Computed values

| Formula | Symmetry | Case | Functional | Remark | Result |
|---|---|---|---|---|---|
| ScAl₃SiC₄ | P3m1, No. 156 | (01-12) surface plane | DFT-r2SCAN | may be polar | surface formation energy 2.00 J/m^2 |
| AuThTe | P4/nmm, No. 129 | (001) surface plane | r2SCAN+rVV10 | - | electron work function 4.29 eV |
| MoN on nitride planes Al·Al·Al·Al·Al·Ga·Ga·Ga on GaN at −2% strain, In in channel plane 2 | - | - | LDA | planes in order from the GaN | areal carrier density 11.9 10¹²/cm²; mean barrier height ⟨ΦB⟩ 1.61 eV; smallest buckling of any nitride plane 0.58 Å; depth of the two-dimensional electron system (2DES) 3.51 Å; intersubband spacing 1.04 eV |
| ThOsSi | Pnma, No. 62 | - | DFT-r2SCAN | - | theoretical density 12.99 g/cc; energy relative to competing phases 22 meV atom⁻¹; cohesion energy 6.93 eV per atom; electronic density of states at the Fermi level N(EF) 0.15 per eV per atom |
| GaZrTe | I4/mmm, No. 139 | - | r2SCAN+rVV10 | - | average volume per atom 21.4 Å^3/atom |
| Si: the Si(001) surface with 3 Cl, 1 P and 1 Si added, structure e0b22a | - | - | DFT-r2SCAN | - | energy referenced to the starting point -0.25 eV |
| CdIn₂Te₂O₁₀ | P4₂/mnm, No. 136 | - | HSE06+D3 | - | net spin moment 0.00 μB/atom |
| K₃NaCr₂O₈ | P-3m1, No. 164 | - | DFT-r2SCAN | - | E_f -2.14 eV per atom |
| K₄Na₅Lu₉O₁₈ | C2/m, No. 12 | - | DFT-PBEsol | - | calculated band gap 3.53 eV |
| 1.5% tensile-strained CH₃/Si₆/H hole-doped to 8.5 × 10^12 cm^-2 | - | - | LDA (charged gate) | - | Stark shift of the band gap -69 meV; voltage on the gate -0.166 V; gate-stack CET 1.75 nm |
| Zr₂Tl₂B | P-3m1, No. 164 | - | DFT-r2SCAN | - | average volume per atom 21.1 Å^3/atom |
| CuGaO2, doped with 10^20.7 cm⁻³ Mg, grown at 570 °C with anion share 0.7 and copper share 1 | - | - | r2SCAN | - | common logarithm of the number of holes per cubic centimeter 19.20 |
| LaPt₃S₄ | Pmmm, No. 47 | - | r2SCAN+rVV10 | - | E_f -0.96 eV per atom |
| ordered W₀.₂₅Mo₁.₇₅N₃ | C2, No. 5 | (13-1) surface plane | DFT-r2SCAN | - | surface formation energy 2.59 J/m^2 |
| LaRhAs | I41md | (112) surface | DFT-PBE | - | surface formation energy 0.89 J/m^2 |
| InOBr | Pmmn | (001) surface | band alignment (HSE06, as a correction to r2SCAN+rVV10) | - | minimum band offset relative to CdTe (HSE06) -0.51 eV; HSE06 conduction band offset relative to CdTe -0.51 eV; HSE06 hole injection barrier from CdTe 2.2 eV |